{"formula": "HgGeSe2", "case": "2D sheet", "xc": "DFT-LDA", "remark": "doubtful", "work function φ [eV]": 5.46}
{"formula": "TiSSe", "case": "2D sheet", "xc": "HSE06 hybrid DFT", "remark": "doubtful: the step to a band edge, which was taken from another method's bands, may not hold here", "work function φ [eV]": 5.24}
{"formula": "VMoSe2Te2", "case": "2D sheet", "xc": "r2SCAN meta-GGA", "remark": "doubtful", "work function φ [eV]": 4.98}
{"formula": "Cd3GeSSe2Te", "case": "2D sheet", "xc": "DFT (PBE)", "remark": "doubtful", "work function φ [eV]": 4.45}